Simulation summary

Task: estimate the r2SCAN+rVV10 result for ordered Hg0.8Zn0.2Te in Cm, #8.
Answer: calculated energy of the lowest unoccupied state relative to the highest occupied state 0.000 eV

Q: What does GFN1-xTB (tight binding) give for a neutral germanium vacancy (V(Ge)) (site 3 of 3) in ordered Si0.125Ge0.875 in R3m, #160 (32-atom simulation cell, +1.6% equibiaxial strain parallel to (111))?
A: The calculated energy of the lowest unoccupied state relative to the highest occupied state is 0.000 eV.

Task: estimate the HSE result for a tellurium atom occupying a selenium lattice site (Te(Se)) (site 2 of 5) in Hf2Sn2S3Se5 in Pm, #6 (1 out of 10).
Answer: calculated energy of the lowest unoccupied state relative to the highest occupied state 0.091 eV

Q: What does TPSS give for an antimony atom occupying a selenium lattice site (Sb(Se)) (site 2 of 4) in Cd3Hg3S2Se4 in P3m1, #156 (x_Sb = 25%)?
A: The calculated energy of the lowest unoccupied state relative to the highest occupied state is 0.000 eV.

Q: What does GGA-PBEsol give for a copper atom occupying a zinc lattice site (Cu(Zn)) (site 2 of 5) in MgZn5S3Te3 in Pm, #6 (1 out of 10)?
A: The calculated energy of the lowest unoccupied state relative to the highest occupied state is 0.000 eV.

Task: estimate the r²SCAN result for In2Ga2AsSb3 in P1, #1.
Answer: calculated energy of the lowest unoccupied state relative to the highest occupied state 0.000 eV

Task: estimate the DFT-LDA result for Sn6S3SeTe2 in P-1, #2.
Answer: calculated energy of the lowest unoccupied state relative to the highest occupied state 0.000 eV

Task: estimate the PBEsol0 result for N substituting for O in BaSrMgTeO6 in F-43m (16.7% N).
Answer: calculated energy of the lowest unoccupied state relative to the highest occupied state 1.652 eV, net spin magnetisation per cell 1 μ_B and largest local spin magnetic moment μ_spin 0.581 μ_B

Q: What does HSE give for a neutral germanium vacancy (V(Ge)) (next to 3 Ge and 1 Si) in SnGeSi in P3m1, #156 (supercell size: 36 atoms) (remark: doubtful: the moment doesn't fit the electron count, so bands are partly filled on this k-mesh)?
A: The calculated energy of the lowest unoccupied state relative to the highest occupied state is 0.000 eV, the net spin magnetisation per cell is 1.479 μ_B and the largest local spin magnetic moment μ_spin is 0.103 μ_B.

Q: What does PW91 give for N substituting for S in In2SeS in Pmn21 (25% N)?
A: The calculated energy of the lowest unoccupied state relative to the highest occupied state is 0.000 eV.

Task: estimate the HSE06@PBE result for neutral antisite sulfur on the molybdenum sublattice (S(Mo)) (site 3 of 3) in ordered W0.25Mo0.75S2 in Pmm2, #25 (supercell size: 24 atoms).
Answer: calculated energy of the lowest unoccupied state relative to the highest occupied state 0.564 eV

Task: estimate the r²SCAN result for a gallium atom occupying a mercury lattice site (Ga(Hg)) in HgZn2SeTe2 in Cm, #8 ((10-10) biaxial strain ε∥ = +4.5% (ordered-cell indexing), 1 of 4 sublattice sites).
Answer: calculated energy of the lowest unoccupied state relative to the highest occupied state 0.000 eV